First-principles data

bare Ru(0001), reaction [C6H13S]* + RuO4 → [C6H13S]ORuO3* at a full inhibitor layer of hexanethiol (bound by HexSH → C6H13S* + ½ H2; 5.7 per nm²), 1.57 nm² cell by rev-vdW-DF2//r²SCAN+rVV10 (remark: not checked against measurements) → reaction energy (from the separated reactants to the adsorbed products) -1.30 eV
isolated neutral Ru–Pt diatomic system, lowest electronic state found, positive when Pt carries the partial positive charge by scalar-relativistic r²SCAN → dipole moment (1.5 Å apart) 0.27 D, dipole moment (1.6 Å apart) 0.43 D, dipole moment (1.8 Å apart) -0.76 D, dipole moment (2 Å apart) -1.71 D, dipole moment (2.2 Å apart) -2.45 D
SiH3F/Mo(110) by rev-vdW-DF2 → shortest bond from adsorbate Si to surface Mo 2.50 Å, shortest bond from adsorbate H to surface Mo 1.82 Å, F-Si bond length within the adsorbate 1.61 Å, longest Si-H bond length within the adsorbate 1.74 Å
indium gallium zinc oxide (InGaZnO4) (No. 10), Vac_In–N_O pair, cation-ordered structure, lowest-energy configuration for each charge state by hybrid DFT (HSE06) (remark: the supercell may bias an open shell's anisotropy; its two charges lie on unlike sites or axes; not checked against measurements) → transition level above the valence band top at a hydrostatic volume change of -1.5% (+1/0) 2.327 eV, transition level above the valence band top at +2% biaxial strain in the (001) plane (+1/0) 2.270 eV, transition level above the valence band top at +1% strain under uniaxial stress along [100] (+1/0) 2.347 eV
perovskite SrTiO3 supercell of 8 formula units with 1 Ti replaced by Sc and another 1 by Ta, lowest-energy config. found, stress σ = 0, s.g. P1 by r²SCAN+rVV10 (remark: not checked against measurements; functionals give different space groups) → effective coordination number of Ti 5.8, largest displacement of Ti from its ideal site 0.11 Å, mean bond length of Ta 1.972 Å, shortest bond of Ta 1.934 Å, effective coordination number of Ta 6, largest displacement of Ta from its ideal site 0.02 Å
CO neutral loss (W(CO)3(PH3)⁻ → W(CO)2(PH3)⁻, gas phase) by ωB97M-V//ωB97X-D3(BJ) (remark: not checked against measurements) → dissociation energy at 0 K 2.32 eV
otherwise H-terminated Si(110), band of the Si-H stretch of SiH bonded to three Si (2 modes per cell) at the reacting site after the step Cl* + H* → HCl(g) (at two bonded surface atoms (Si-Cl and Ge-H)), in-plane cell area of 1.3 nm² by r²SCAN+rVV10 (remark: the product may have lower forms) → mean length of the stretching bonds 1.496 Å, Cartesian force constant between the bond's two atoms (along the bond) 15.7 eV/Å²
gaseous CH3OO, name: methylperoxyl radical by ωB97M-V without VV10//ωB97X-D3(BJ) → dipole moment 2.75 D
a-InGaO (In:Ga = 3:1), In atom (neighbours O at 2.10, 2.13, 2.16, 2.26, 2.27 and 2.29 Å; nearest metal In at 3.13 Å; 4.31 Å from the defect) at an O vacancy (charge +1; the missing O was bonded to 1 In and 2 Ga; nearest metals Ga at 1.7 Å, In at 2.1 Å, Ga at 2.1 Å, Ga at 3.2 Å and In at 3.2 Å) by HSE06 on r²SCAN geometries (remark: not checked against measurements; a learned potential made the glass; this method's Ga and In couplings were 30 to 70% too small in two measured radicals; the isotropic part lacks core polarization; this form is never the stable one in HSE06) → isotropic ¹¹⁵In hyperfine coupling 87.0 MHz, principal ¹¹⁵In hyperfine value (smallest in size) 83.0 MHz, principal ¹¹⁵In hyperfine value (middle in size) 84.0 MHz, principal ¹¹⁵In hyperfine value (largest in size) 95.0 MHz
HBr on hydroxylated anatase TiO2(001) with 4.7 terminal OH per nm², non-dissociative adsorption, θ = 0.78 nm⁻² by HSE06-D3//r²SCAN+rVV10 (remark: not checked against measurements; the real surface's reconstruction is left out; at best metastable, as a reacted form is lower in r2SCAN+rVV10) → adsorption energy (negative if bound) -0.46 eV
C49-titanium disilicide by DFT (r2SCAN) (remark: not checked against measurements) → share of the Fermi surface area (open sheets) 98 %, share of the Fermi surface area (closed electron pockets) 2 %
hafnium-doped wurtzite AlN (18.8% of the cation sites) with 6.25% compensating cation vacancies, zero pressure, single Al36Hf9N48 SQS realization, uniform (no nucleation or domain walls) switching through the layered hexagonal structure by r²SCAN+rVV10 → volume per cation site (at the transition state) 21.26 Å³, c/a ratio (at the transition state) 1.301, calculated band gap (at the transition state) 2.43 eV
near-interface oxygen vacancy in a-HfO2/a-InGaZn4O7, 0.6 Å from interface 1 on the amorphous InGaZn4O7 side by TASK (remark: one site in one model; shallow levels aren't counted; a nearby site is lower; a lower state of another sort isn't counted; includes a wider rearrangement of the stack; a lower structure may be missing) → stable charge with the Fermi level at the VBM of amorphous InGaZn4O7 2 e, stable charge with the Fermi level at the CBM of amorphous InGaZn4O7 0.00 e
the aqueous oxidation of the Ge-Ge bond of GeH(GeH3)(SiH3)-GeH3 (a cluster model of SiGe) by H2O2, 3 further explicit waters, etchant at 1 mol/L, one-step oxidation by LC-ωPBE-D3(BJ)/SMD//B3LYP-D4 (remark: this method missed its lab check) → Gibbs energy of the reactant complex relative to the separated reactants (25 °C) 25.5 kJ/mol, Gibbs energy of the transition state relative to the separated reactants (2 Ge-O bonds form, Ge-Ge breaks, O-O breaks and H transfer, 25 °C) 214.0 kJ/mol, Gibbs energy of the product complex relative to the separated reactants (25 °C) -316.6 kJ/mol
amorphous In-Ga-Zn oxide (In:Ga:Zn = 1:3:2), O atom (bonded to 2 Ga and 1 Zn; 3.75 Å from the defect) at interstitial H (charge -1; as a hydroxyl; nearest metals Zn at 2.6 Å, In at 2.6 Å, In at 2.7 Å, Ga at 3.0 Å and Ga at 3.1 Å) by HSE06 on r²SCAN geometries (remark: such values missed their lab check; a learned potential made the glass; metals trap two of the electrons, and in HSE06 such forms are almost never as stable as charge +1) → quadrupole coupling C_Q of ¹⁷O -3.49 MHz
a-GaZnO (Ga:Zn = 1:2), O atom (bonded to 1 Ga and 3 Zn; 2.89 Å from the defect) at interstitial H (charge -1; as H on metal; nearest metals Zn at 1.7 Å, Zn at 1.7 Å, Zn at 2.8 Å, Ga at 2.8 Å and Zn at 3.1 Å) by DFT (r2SCAN) (remark: not checked against measurements; a learned potential made the glass; usually not the lowest form at this charge; without the cell's charged background, about 0.2 eV higher per unit of positive charge; with the core hole its sign may differ) → initial-state O 1s binding-energy shift (relative to its element's mean in the defect-free film) -0.30 eV, initial-state O 1s binding-energy shift (relative to the same atom without the defect) -0.05 eV
hydroxylated α-cristobalite SiO2(101) (4.9 single silanols/nm²), reaction O-H* + HfCl4 → O-HfCl3* + HCl, 1.63 nm² periodic slab, gas held at 10 Pa by transition-state theory on rev-vdW-DF2//r²SCAN+rVV10 (remark: this method missed its lab check on sticking probabilities; a higher saddle may lie on the way) → Arrhenius activation energy of the reaction from the adsorbed state (250 °C) 0.19 eV, log10 of the rate constant of the reaction from the adsorbed state in s⁻¹ (250 °C) 11.0, log10 of the reverse rate constant in s⁻¹ (250 °C) 12.1, log10 of the reaction probability per collision (250 °C) 0.0
the gas-phase dissociative ionization e⁻ + CuCp(C2Me2) → Cu(C2Me2) + Cp⁺ + 2 e⁻, C2Me2: 2-butyne by PBE0-D3(BJ)//ωB97X-D3(BJ) (remark: not checked against measurements) → thermochemical threshold energy at 0 K 11.71 eV
α-aluminum(III) oxide, Fe_Al defect, net spin moment: 2 μB for charge +1, 3 μB for charge 0, metastable defect configuration for charge 0 by hybrid DFT (HSE06) (remark: a lower electronic state was found) → transition level above valence band (+1/0) 2.03 eV, transition level below conduction band (+1/0) 6.08 eV
lone antimony adatom on suspended monolayer graphene with a subnanometre one-ring pore (six C atoms removed) whose 6 edge atoms are each capped by one fluorine atom by HSE06+rVV10 on r²SCAN+rVV10 geometries (remark: the same calculation in r2SCAN+rVV10 missed its lab check; a lower state that displaces an atom of the sheet isn't counted; a site away from the opening is lower) → binding energy (at its deepest site, against the free atom, positive if bound) 0.12 eV, energy relative to an adatom on the pristine sheet (at its deepest site) 0.07 eV
amorphous In-Ga-Zn oxide (In:Ga:Zn = 10:1:1), O atom (bonded to 4 In; 2.29 Å from the defect) at interstitial H (charge +1; as a hydroxyl; nearest metals In at 2.5 Å, In at 2.6 Å, In at 2.6 Å, In at 2.9 Å and In at 3.1 Å) by DFT (r2SCAN) (remark: not checked against measurements; a learned potential made the glass; without the cell's charged background, about 0.2 eV higher per unit of positive charge; with the core hole its sign may differ) → initial-state O 1s binding-energy shift (relative to its element's mean in the defect-free film) 0.06 eV, initial-state O 1s binding-energy shift (relative to the same atom without the defect) 0.10 eV
amorphous Si3N4, surface groups: 4.3 NH2/nm² + 4.3 NH/nm², reaction [C5H7O2]* + Ru(PhEt)(Et-chd) → [C5H7O2]Ru(PhEt)* + Et-chd (Ru(PhEt)(Et-chd) = (1-ethyl-1,4-cyclohexadiene)(ethylbenzene)ruthenium) at a full inhibitor layer of acetylacetone (enol) (bound by Hacac + NH2* → C5H7O2* + NH3; 3.4 per nm²), 1.16 nm² periodic slab, gas held at 10 Pa by transition-state theory on HSE06-D3(BJ)//r²SCAN+rVV10 (remark: not checked against measurements; crowded by its periodic images; from a constrained structure, not a true saddle; its edge-sharing tetrahedra may be unusually reactive; one patch of a glass that a learned potential made; the products lie above the transition state; the slab has a lower form; with estimated vibrations) → log10 of the net rate per site in s⁻¹, ignoring competing reactions (150 °C) -26.0, log10 of the net rate per site in s⁻¹, ignoring competing reactions (250 °C) -21.0, log10 of the net rate per site in s⁻¹, ignoring competing reactions (350 °C) -17.6
polar orthorhombic (Pca21) ZrO2 with Gd on 6.25% of the cation sites and compensating vacancies on 1.56% of the O sites, (111) film at +2% biaxial strain, one quasi-random Zr30Gd2O63 cell, single domain, axis 1 the long one and 3 along the polarization as counted from fluorite by r²SCAN+rVV10 (remark: not checked against measurements) → elastic constant C44 67 GPa, elastic constant C55 51 GPa, elastic constant C66 88 GPa
substitutional Cl on the O site in amorphous In-Zn-O (In:Zn = 5:1), O site, d(In–O) = 2.10, 2.11, 2.15 Å in the defect-free cell, EF = E_CBM, chemical potentials from ½Cl2 and ½O2 by DFT (r2SCAN) (remark: a learned potential made the glass; not checked against measurements; one site in one model; may include the glass's own relaxation) → formation energy (charge +1) 0.66 eV